MoIr on 6H-SiC(0001)
functional: r²SCAN
interface energy E_int: 1.26 J/m^2

Hf2Si/Si(001) Schottky contact, with Sn segregation
functional: r2SCAN with HSE06 band edges
remark: this method failed its lab check
Schottky barrier Φ_n: 0.33 eV
Schottky barrier Φ_p: 0.79 eV

Ba2HfS4(110) on a WS2(0001) substrate
functional: r2SCAN+rVV10
work of interfacial separation: 0.22 J/m^2
shortest nearest-neighbor distance across the interface: 3.16 Å
dipole potential step across the interface: 0.15 eV

BaS(100)/LiCl(100) heterojunction
functional: r2SCAN+rVV10 with HSE06 band edges
hole barrier from BaS into LiCl: 2.11 eV
electron barrier from LiCl into BaS: -2.71 eV

largely disordered Cd3Al electrode on a-Al2O3, with 7 O/nm² at the interface
functional: r²SCAN
remark: a learned potential made the glass; this method failed its lab check
WF_eff: 4.517 eV

GaP(110)/Ge(110) heterojunction
functional: r2SCAN+rVV10 with dielectric-dependent hybrid r2SCAN band edges
remark: this method missed its lab check
electron barrier from Ge into GaP: 0.56 eV
expt.: the interface of Ge with GaP: conduction band offset 0.77 eV (GaP's edge is the higher, (110) face, amorphous Ge on GaP(110), photoemission)

Ni(100) on a VNi3(001) substrate
functional: r2SCAN+rVV10
work of interfacial separation: 6.48 J/m^2
shortest nearest-neighbor distance across the interface: 2.44 Å
contact potential difference Φ(Ni) − Φ(VNi3): 0.22 eV

Pt(001)/B-type pentoxide-structured Ta2O5(100) stack
functional: r2SCAN+rVV10
interlayer distance at the interface: 1.94 Å

single-layer antimonene/IrO2(110) interface
functional: r2SCAN+rVV10 with HSE06 band edges
remark: the sheet didn't stay whole; this method failed a lab check: a barrier's change between two contacts, against spectra
Schottky barrier Φ_n: 0.823 eV
Schottky barrier Φ_p: 0.646 eV

P6/mmm ZrB2(10-11) on Im-3 CoSb3(110)
functional: r2SCAN+rVV10
shortest nearest-neighbor distance across the interface: 1.97 Å

Al0.75Ga0.25N/In0.0625Al0.375Ga0.5625N on AlN(0001)
functional: HSE06 + SOC
remark: this method failed a lab check: barrier for holes
hole barrier from Al0.75Ga0.25N into In0.0625Al0.375Ga0.5625N: -0.561 eV

a-Sc0.8Si0.2O1.16N0.29 deposited on GaN
functional: r2SCAN with hybrid band edges
remark: a learned potential made the glass
hole barrier height: -0.215 eV

NbY electrode on a-ZrO2
functional: r²SCAN
remark: a learned potential made the glass; this method failed a lab check: effective work function on HfO₂
WF_eff: 3.608 eV

BiGaO3/Sr0.5Ba0.5TiO3 heterojunction, pseudomorphic on SrTiO3(001)
functional: a dielectric-dependent hybrid + SOC
remark: this method failed a lab check: barrier for electrons
electron barrier from BiGaO3 into Sr0.5Ba0.5TiO3: -0.415 eV

Pt3Sr electrode on a-Al2O3
functional: r2SCAN with HSE06 band edges
remark: a learned potential made the glass; doubtful
Schottky barrier Φ_p: 4.691 eV

V2AlC(10-10)/HfSiO4(100)
functional: r2SCAN+rVV10 with HSE06 band edges
remark: this method failed a lab check: a barrier's change between two metals on one substrate
Schottky barrier Φ_n: 2.03 eV
Schottky barrier Φ_p: 5.26 eV

ThTe(110) on a Si2N2O(110) substrate
functional: r2SCAN+rVV10
shortest nearest-neighbor distance across the interface: 2.19 Å
dipole potential step across the interface: -2.45 eV

MnF2(100) on a SrBiO3(010) substrate
functional: r2SCAN+rVV10
work of interfacial separation: 1.44 J/m^2
shortest nearest-neighbor distance across the interface: 1.95 Å
dipole potential step across the interface: 0.83 eV

TiSi(110) on a Ga4GeO8(001) substrate
functional: r2SCAN+rVV10
shortest nearest-neighbor distance across the interface: 1.69 Å
dipole potential step across the interface: -1.24 eV

P4132 Mo3Al2C(110) on Pm-3m LaCd(110)
functional: r2SCAN+rVV10
work of interfacial separation: 2.74 J/m^2
shortest nearest-neighbor distance across the interface: 2.77 Å
contact potential difference Φ(Mo3Al2C) − Φ(LaCd): 1.17 eV

Pd2Si/AlSb(001) Schottky contact
functional: r²SCAN
interface energy E_int: 0.44 J/m^2

ZnGeN2(010) on a ZnSe(110) substrate
functional: r2SCAN+rVV10
work of interfacial separation: 0.86 J/m^2
shortest nearest-neighbor distance across the interface: 2.00 Å
dipole potential step across the interface: 0.03 eV

CoNi electrode on a-HfO2
functional: r²SCAN
remark: a learned potential made the glass
work function of the metal surface exposed by separating the interface: 4.365 eV
unrelaxed interfacial separation energy per unit area: 2.000 J/m^2

Be(0001)/TiSi2(111) (C54 type) stack
functional: r2SCAN+rVV10
interlayer distance at the interface: 1.53 Å

Ge on (001)-oriented Si0.25Ge0.75 with Bi occupying Ge or Si lattice sites at the interface, 1.59·10¹⁴ at./cm²
functional: r²SCAN
remark: the alloy is an ordered stand-in
bulk-to-interface segregation energy ΔE_seg (Si0.25Ge0.75 bulk reference): 0.00 eV
solute segregation energy ΔE_seg referenced to a bulk-like site in Ge: -0.02 eV
dopant energy in bulk Ge relative to bulk Si0.25Ge0.75: 0.02 eV

NiMnSb(100) on a LaTe(100) substrate
functional: r2SCAN+rVV10
work of interfacial separation: 2.03 J/m^2
shortest nearest-neighbor distance across the interface: 2.23 Å
contact potential difference Φ(NiMnSb) − Φ(LaTe): 1.00 eV

NbC(100)/Ba2ZnBi2(010)
functional: r2SCAN+rVV10 with HSE06 band edges
remark: this method failed a lab check: a barrier's change between two metals on one substrate
Schottky barrier Φ_n: 0.29 eV
Schottky barrier Φ_p: -0.25 eV

I4/mmm Sr4P2O(101) on I4/mmm Ca4As2O(001)
functional: r2SCAN+rVV10 with HSE06 band edges
hole barrier from Sr4P2O into Ca4As2O: -0.04 eV
electron barrier from Ca4As2O into Sr4P2O: 0.00 eV

ZrNi2Si2/c-BN(001) Schottky contact
functional: r²SCAN
interface energy E_int: 3.60 J/m^2

Ta4AlC3(0001)/Y6WO12(11-20)
functional: r2SCAN+rVV10 with HSE06 band edges
remark: this method failed a lab check: a barrier's change between two metals on one substrate
Schottky barrier Φ_n: 1.23 eV
Schottky barrier Φ_p: 3.19 eV

crystalline HfNbN2 electrode on a-Al2O3, with 2 O/nm² at the interface
functional: r²SCAN
remark: a learned potential made the glass
work function of the metal surface exposed by separating the interface: 4.848 eV
unrelaxed interfacial separation energy per unit area: 3.730 J/m^2

PtCoO2(01-12) on a BP(111)B substrate
functional: r2SCAN+rVV10
remark: this method failed a lab check: work of separation
work of interfacial separation: 2.20 J/m^2